crystal; symmetry; system; method; remark; result; measured
tetragonal Cu2Sr2SSeF2; P4mm; Mn_Cu, 1 in 8; r²SCAN+rVV10; -; substitution energy E_sub 0.52 eV; -
tetragonal NiIr2Fe(100); I-4m2; 7.3 Å film; HSE06; -; calculated energy band gap 0.00 eV; -
C14 Mn2Hf; -; Zr_Hf, 1 in 12; PBEsol; -; "density of states N(E) averaged over approximately EF ± 0.4 eV 1.266 states/eV per atom; near-EF spin polarization 10.90 %; net spin magnetization integrated over the cell 8.801 μ_B; max. atomic spin moment ms 0.708 μ_B"; -
NaCl(001); -; 11.2 Å film; PBEsol+D3(BJ); -; valence band maximum below the vacuum level 6.75 eV; NaCl (Fm-3m): ionisation energy 8.54 eV (photoelectric threshold)
monoclinic BiAg5Te6(010); C2/m; 12.4 Å film; r2SCAN; -; specific surface energy 0.42 J m-2; -
rhombohedral Ni6Ca2GeC; R-3m; Ag_Ni, 1 in 24; r2SCAN; -; "a-axis length 5.350 Å; length of lattice vector c 17.26 Å; mean dopant–nearest-neighbour distance 2.179 Å; relative change in volume per atom 1.695 %"; -
BaPdO3; P63mc; -; vdW-DF-cx; doubtful: it includes the strain energy of another functional's geometry; E_f -1.72 eV/atom; -
trigonal Zr2S(11-20); P-3m1; 3.5 Å film; PBEsol; -; specific surface energy 1.75 J m-2; -
triclinic PtTeS4; P-1; -; r²SCAN+D3(BJ); -; atomic volume 21.9 Å³/atom; -
orthorhombic Pb8S7Se; Cmmm; -; HSE06; -; "calculated largest energy gap near the Fermi level 0.666 eV; calculated E_LUMO − E_HOMO 0.666 eV"; -
orthorhombic In3AsSSe2; Pmn21; -; r2SCAN; -; E_f -0.60 eV/atom; -
YScCSe; P63mc; neutral Y interstitial, 32-atom cell, from the pure elements; r²SCAN+SOC; doubtful: it includes the strain energy of another functional's geometry; energy of formation 5.39 eV; -
tetragonal Ni6SiS2(100); I4mm; 5.2 Å film; r²SCAN+rVV10; -; work function φ 4.88 eV; -
trigonal Al4Ga3InSe8; P3m1; Pb_Ga (site 3 of 3), 1 in 9; r²SCAN+D3(BJ); doubtful; "net spin magnetization integrated over the cell 0.262 μ_B; max. atomic spin moment ms 0.035 μ_B"; -
trigonal VMg2I6; P-31m; -; LDA; -; calculated energy band gap 1.05 eV; -
MgCu2P2O8; C2; neutral Cu vacancy (site 1 of 2), 52-atom cell; r2SCAN; -; "mean outward displacement of first-shell atoms from the defect site -0.029 Å; maximum change in position of a host atom 1.665 Å"; -